Task: estimate the HSE06-D3(BJ)//r2SCAN+rVV10 with a ωB97M-V cluster correction result for the etch step (*N)2SiF2 + Cl(g) → (*N)SiClF2 + *N• (Cl• breaking the Si-N back bond, from the Si side; once the site has reacted with 1 HF; the site also has a dative bond to *NH2) on β-Si3N4(0001) facet functionalized with F at 6.0/nm² and NH at 6.0/nm² (1.50 nm² supercell) (remark: r2SCAN+rVV10 missed its lab check on barriers; any barrier to the etchant's arrival is left out; semilocal DFT tends to lower or remove radicals' barriers; the saddle covers only a later part of the step; the saddle may be that of another motion; without the halogen atom's spin-orbit coupling).
Answer: ETS relative to the separated reactants 0.12 eV

Task: estimate the LDA result for the tetragonal polymorph of Hf0.5Zr0.5O2 (P42/nmc) with 6.25% of its cation sites taken by Sr and 6.25% by W (zero pressure, one Hf14Zr14Sr2W2O64 SQS) (remark: not checked against measurements; the tetragonal cell is distorted, and is tetragonal only on average).
Answer: theoretical E_gap (counting any defect levels) 2.66 eV

Task: estimate the LAK on r2SCAN geometries result for a Ga atom (bonded to 4 O; 2.96 Å from the defect) at interstitial H (charge -1; as H on metal; nearest metals Zn at 1.6 Å, Ga at 2.6 Å, Zn at 2.7 Å, Zn at 3.0 Å and Ga at 3.0 Å) in amorphous Ga-Zn-O with Ga:Zn = 1:5 (remark: such values missed their lab check; a learned potential made the glass; usually not the lowest form at this charge; includes a lasting rearrangement of the glass; the sign means little, as η is near 1).
Answer: C_Q(⁷¹Ga) 11.3 MHz

Task: estimate the LAK on r2SCAN geometries result for an O atom (bonded to 3 In and 1 Zn; 3.43 Å from the defect) at an O vacancy (charge +2; the missing O was bonded to 1 Ga and 2 Zn; nearest metals Zn at 2.0 Å, Ga at 2.4 Å, Zn at 2.7 Å, Zn at 2.8 Å and Ga at 3.3 Å) in a-In–Ga–Zn–O with cation ratio In:Ga:Zn = 2:1:3 (remark: such values missed their lab check; a learned potential made the glass; includes a lasting rearrangement of the glass).
Answer: ¹⁷O C_Q 3.98 MHz

Q: What does PBEsol ΔSCF on r2SCAN+rVV10 geometries give for a surface Ti atom (bonded to 5 N, and to I of the adsorbate; 0.1 Å below the adsorbate-free surface's top heavy atom; one of 2 alike) beside the adsorbed product of the step SiH2I2 → SiH2I* + I* on bare TiN (100) substrate (θ = 0.86 nm⁻²) (remark: its lab check passed, but had no case like this; the program warned about the relaxation's electronic state; the product may have lower forms)?
A: The Ti 2p3/2 BE shift from the substrate signal is 0.17 eV.

Task: estimate the r2SCAN result for a vanadium-on-tin substitution in rutile SnO2 (total spin moment of 0 μB in the +1 charge state and 1 μB in the 0 charge state) (remark: such energies were too low in their lab check).
Answer: vertical emission energy for radiative capture of an electron by the defect in charge state +1 0.23 eV, Franck-Condon photoionization energy for electron release from charge 0 1.70 eV, vertical emission energy for recombination of a valence band hole with the defect in charge state 0 0.07 eV and vertical photoionisation energy for hole release from charge state +1 1.54 eV

Q: What does r2SCAN+rVV10 give for a single Zr adatom on Pt(100)?
A: The distance to the closest Pt atom at the energetically most favorable site is 2.54 angstrom, the Δz from the clean surface's topmost atom, at the most stable binding site is 1.68 angstrom, the QTAIM (Bader) charge at the minimum-energy site is 1.70 e and the absolute value of the Hirshfeld-projected spin moment on the adatom, most stable site is 0.00 μ_B.

Task: estimate the harmonic transition-state theory on optB88-vdW//rev-vdW-DF2 result for the reaction Ir(cyclo[CCH2CH2CHCHCH2CH2CH])(MeCp)* → Ir(MeCp)* + cyclo[CCH2CH2CHCHCH2CH2CH]* on Ir(100) (remark: the same calculation in rev-vdW-DF2 missed its lab check on barriers; a much lower path may exist; no saddle, and the path may rise further).
Answer: base-10 logarithm of the per-site reverse rate constant in s⁻¹ at 300 °C and unit coverages 0.1

Q: What does PBEsol on HSE06 geometries give for Ga on P's site in zinc-blende InP (F-43m) (charge -1, spin 1/2, about C1 symmetry, nucleus: In with 1 Ga at 2.52 Å and 3 P at 2.58 to 2.59 Å, 2.52 Å from the atom with the most spin) (remark: the isotropic part lacks core polarization)?
A: The ¹¹⁵In isotropic hyperfine constant is -96.5 MHz and the anisotropic ¹¹⁵In hyperfine interaction constant b (A∥ = a + 2b) is -0.61 MHz.

Task: estimate the PBEsol on r2SCAN geometries result for vacancy-assisted palladium migration in WC (P-6m2, no. 187) (substitutional on the C site, paired with V_C) (remark: the same calculation in r2SCAN missed its lab check; an upper bound).
Answer: diffusion activation energy at constant vacancy concentration 2.84 eV

Q: What does LAK on r2SCAN geometries give for an O atom (bonded to 1 In and 3 Zn; 3.90 Å from the defect) at an O vacancy with one H 3.6 Å away (charge -1; as H on metal; the missing O was bonded to 2 In and 2 Zn; the metals nearest to the vacant site are In at 1.8 Å, In at 2.1 Å, Zn at 2.3 Å, Zn at 2.4 Å and In at 3.5 Å) in a-In–Ga–Zn–O with cation ratio In:Ga:Zn = 1:1:4 (remark: such values missed their lab check; a learned potential made the glass; it may ionize in a larger cell; metals trap two of the electrons, and in HSE06 such forms are almost never as stable as charge +1)?
A: The ¹⁷O C_Q is 2.15 MHz.

Task: estimate the r2SCAN result for crystalline InGaZnO4 (R3m) containing 7.7×10²⁰ cm⁻³ of substitutional B on 6.25% of the Zn positions (separate Ga and Zn layers, neutral dopants (periodic supercell), pristine r2SCAN lattice, site symmetry Cs) (remark: not checked against measurements; another form is close in energy, and other methods may prefer it).
Answer: c-axis strain εc for an unconstrained cell -0.496 %, lattice strain perpendicular to the c axis upon cell relaxation -0.105 %, (Δa/a)/N_dopant -3.07 Å^3 and theoretical change in Eg due only to the lattice strain from the dopants 0.034 eV

Task: estimate the r2SCAN+rVV10 result for an unsupported (0001) nanosheet of 7 cation layers taken from the wurtzite polymorph of GaN (P6_3mc) (2×2 cell, 3 OH⁻ on the positive face and 3 H⁺ on the negative face, 1 Y substituting Ga per 35 Å² cell, dopants in the middle layers) (remark: not checked against measurements; sensitive to the arrangement of H; its sign can depend on which middle layer the dopants took).
Answer: doping-induced shift of the vacuum level at the positive polar face relative to that at the negative polar face -0.11 eV

Task: estimate the HISS result for a C dangling bond with three Si back-bonds and added SH near the SiO2 interface on the polar faces of 4H-SiC (1.0 Å deep in 4H-SiC, interface 2, C-face (000-1) 4H-SiC/SiO2) (remark: one site in one model; the site was built around H, so may be tight; a lower structure may be missing; a nearby site is lower; a lower state of another sort isn't counted; its depth differs with its charge; not checked against measurements).
Answer: binding energy with respect to a gas-phase SH radical, positive when bound, with charge q = +1 before and after 1.46 eV and binding energy (positive if bound) relative to a free SH radical (Fermi level at the VBM of 4H-SiC) 1.30 eV

Q: What does LDA give for polar orthorhombic (Pca21) Hf0.5Zr0.5O2 with N on 3.12% of the anion sites and F on 3.12% of the anion sites (stress-free, one quasi-random Hf16Zr16O60N2F2 cell) (remark: not checked against measurements)?
A: The average high-frequency dielectric constant ε∞ is 5.36.

Task: estimate the PBEsol result for the band of the Si-O stretch of O bonded to B and Si (mixed with the bend of OH bonded to Si; motion of the slab's own bonds; one mode per cell) at the reacting site after the step O-H* + BCl3 → O-BCl2* + HCl on α-cristobalite SiO2(101) with 4.9 single silanols per nm² (1.6 nm² cell) (remark: not checked against measurements; the product may have lower forms).
Answer: infrared intensity I⊥ (per cell, field perpendicular to the surface plane) 190 km/mol

Q: What does r2SCAN ΔSCF on r2SCAN+rVV10 geometries give for a surface C atom (bonded to 3 C, and to Si of the adsorbate; 0.2 Å above the adsorbate-free surface's top heavy atom) beside reacted SiMe3(NMe2) (split into C4H12NSi (on C) and CH3 (on C)) on clean, symmetrically dimerized (2×1) diamond(100) surface (θ = 0.99 nm⁻²) (remark: its lab check passed, but had no case like this; other products may be lower)?
A: The EB(C 1s) (adsorbate-free surface E_vac = 0, calibrated to one experimental line) is 290.17 eV, the C 1s BE shift from the substrate signal is -0.79 eV, the initial-state contribution to the substrate-referenced carbon 1s binding-energy shift is -0.52 eV and the final-state term of ΔEB(C 1s) relative to the substrate peak is -0.27 eV.

Task: estimate the r2SCAN+rVV10 result for the reaction O-H* + LaCp3 → O-La(C5H5)2* + CpH (first ligand exchange) on α-Al2O3(0001) bearing 15.3 bridging OH per nm² (hydroxylated) (cell area 1.37 nm²).
Answer: zero-point correction to the barrier height measured from the adsorbed reactants -0.14 eV, zero-point energy of the transition state relative to that of the isolated reactants -0.15 eV and ZPE correction to the reaction energy from separated reactants to separated products -0.05 eV

Task: estimate the transition-state theory with Eckart tunneling on ωB97M-V//ωB97X-D3(BJ) result for the gas-phase protolysis MgCp2 + HCOOH → Mg(HCOO)Cp + CpH (remark: this method missed its lab check on rates; overstated, as the saddle lies below the reactants).
Answer: log10 of the high-pressure-limit rate constant (cm³ molecule⁻¹ s⁻¹) at 100 °C -12.2, log10 of the high-pressure-limit rate constant (cm³ molecule⁻¹ s⁻¹) at 200 °C -12.6, log10 of the high-pressure-limit rate constant (cm³ molecule⁻¹ s⁻¹) at 300 °C -12.8 and log10 of the high-pressure-limit rate constant (cm³ molecule⁻¹ s⁻¹) at 400 °C -13.0

Q: What does HSE06 on r2SCAN+rVV10 geometries give for zinc blende ZnO with Li on 16.7% of the cation sites and Ga on 16.7% of the cation sites (stress-free, one quasi-random Zn32Li8Ga8O48 cell) (remark: this method missed its lab check)?
A: The theoretical E_gap (counting any defect levels) is 2.67 eV.

Task: estimate the r2SCAN molecular dynamics result for the Si primary knock-on atom (PKA) in Si2N2O (sinoite-type, c < b < a setting, N_3O_1 site, 200-atom supercell, 0 K, PKA direction ~3° from [-100], 15° from a nearest-neighbour bond direction, impact parameter 0.2 Å to the Si atom 3.1 Å ahead, one run with a 27.1 eV PKA).
Answer: shortest O-Si interatomic distance in the supercell during the trajectory 1.17 angstrom and minimum Si–Si distance reached in the cell 2.40 angstrom

Task: estimate the PBEsol ΔSCF on r2SCAN+rVV10 geometries result for a C atom (bonded to H and 2 C, and to W of the surface; C-C 1.47 to 1.49 Å, C-surface W 2.11 Å) of intact adsorbed Mo(C6H6)2 on bare W(110) (coverage 0.88 per nm²) (remark: not checked against measurements; partly dissociated, with a bond stretched by over 18%).
Answer: core-level C 1s binding-energy shift (relative to C bonded to H, 2 C and Mo in gaseous Mo(C6H6)2, after adding the adsorbate-free surface's work function) -1.07 eV

Q: What does HSE06 ΔSCF on r2SCAN+rVV10 geometries give for a surface Si atom (bonded to 3 Si, and to S of the adsorbate; level with the adsorbate-free surface's top heavy atom) beside reacted atomic S (turned into SH (with H from the slab, on Si)) on hydrogen-terminated silicon (111) with one hydrogen atom on each outermost silicon atom (θ = 0.87 nm⁻²) (remark: its lab check passed, but had no case like this; other products may be lower)?
A: The EB(Si 2p3/2) (adsorbate-free surface E_vac = 0, calibrated to one experimental line) is 104.62 eV and the Si 2p3/2 BE shift from the substrate signal is 0.56 eV.

Q: What does r2SCAN give for a Ga atom (neighbours O at 1.81, 1.86, 1.92 and 1.97 Å; nearest metal Ga at 2.85 Å; 3.72 Å from the defect) at an O vacancy (charge +2; the missing O was bonded to 2 In and 1 Ga; nearest metals Ga at 2.0 Å, In at 2.3 Å, In at 2.5 Å, Ga at 2.7 Å and In at 3.0 Å) in amorphous In-Ga-O with In:Ga = 2:1 (remark: not checked against measurements; a learned potential made the glass; without the cell's charged background, about 0.2 eV higher per unit of positive charge; with the core hole its sign may differ)?
A: The initial-state chemical shift of the Ga 1s binding energy from its mean in the defect-free film is 0.41 eV and the initial-state Ga 1s core-level shift (CLS) from the same atom's binding energy in the pristine structure is 0.59 eV.

Task: estimate the r2SCAN result for a free-standing (111) nanofilm (thickness 0.71 nm) of Au (Fm-3m, no. 225) (3-atomic-layer slab, ordered Cl adsorption on the top side at a coverage of 6.8 × 10¹⁴ atoms/cm²).
Answer: adsorption height of Cl relative to the highest film atom 2.00 angstrom and smallest Cl adatom–Au nearest-neighbour separation 2.51 angstrom

Q: What does HSE06 give for V_Ga near the SiO2/GaN interface on the polar faces of GaN (6.0 Å into GaN from interface 1, Ga-polarity (0001) face of GaN touching SiO2, 4 bonds to N) (remark: one site in one model; this method missed its lab check)?
A: The Fermi contact coupling of 14N at the atom carrying the most spin, charge state 0 is 12.5 MHz.

Task: estimate the rev-vdW-DF2//r2SCAN+rVV10 result for the reaction Al* + 3 F* + 2 CH3CN(g) → AlF3(CH3CN)2(g) at the added Al atom (originally bonded to 5 F) on α-AlF3(01-12) + 1 AlF3 (1.92 nm² supercell) (remark: not checked against measurements).
Answer: overall energy of reaction per atom etched 1.13 eV

Task: estimate the PBEsol on HSE06 geometries result for Mn on B's site in BN (F-43m) (charge 0, spin 2, about D2d symmetry, nucleus: B with 4 N at 1.54 to 1.58 Å, 2.6 Å from the atom with the most spin, mean of 8 alike) (remark: the ground state is unsure).
Answer: ¹¹B Fermi contact term A_iso 3.83 MHz, b(¹¹B) (A∥ = a + 2b) 1.32 MHz and N↑ − N↓ in the atom's Voronoi cell 0.018 electrons

Q: What does r2SCAN-D4/SMD//B3LYP-D4 give for cleavage of the Si-C bond in Si(OH)3-C6H5 by aqueous F⁻, a cluster model for as-deposited and plasma-treated low-k dielectrics (associative attack at 1 molar etchant, with 3 more water molecules included explicitly) (remark: this method missed its lab check; the change with temperature is unreliable)?
A: The log10 of the pseudo-first-order Eyring rate constant per bond in s⁻¹ at 80 °C and 1 mol/L etchant is -6.6.

Q: What does r2SCAN give for an O atom (bonded to 4 In; 3.88 Å from the defect) at interstitial H (charge -1; as a hydroxyl; nearest metals Zn at 2.5 Å, Zn at 2.6 Å, In at 2.7 Å, In at 2.7 Å and In at 2.8 Å) in amorphous In-Zn-O with In:Zn = 5:1 (remark: such values missed their lab check; a learned potential made the glass; it may ionize in a larger cell; metals trap two of the electrons, and in HSE06 such forms are almost never as stable as charge +1)?
A: The ¹⁷O C_Q is -1.42 MHz and the quadrupolar asymmetry parameter ηQ is 0.35.

Q: What does PBEsol give for randomly placed Rh atoms on Cu sites in Cu (Fm-3m) (12.0 per 100 lattice sites)?
A: The typical Rh–Rh nearest-neighbor distance is 2.59 angstrom, the typical nearest-neighbor distance from Rh to Cu is 2.54 angstrom and the typical Cu–Cu nearest-neighbor distance is 2.50 angstrom.

Q: What does RPBE on r2SCAN+rVV10 geometries give for a polar orthorhombic Hf0.5Zr0.5O2(111) thin film (space group Pca2_1) with iridium (111) top and bottom electrodes shorted together (6 cation planes thick, ordered alloy, fcc Ir strained to fit the film, abrupt single-domain model, polarization counted from cubic fluorite, with 1/2 F added for each outermost cation at its top interface, polarized toward the top interface) (remark: not checked against measurements)?
A: The top-interface n-type SBH change from its stoichiometric value is 0.18 eV.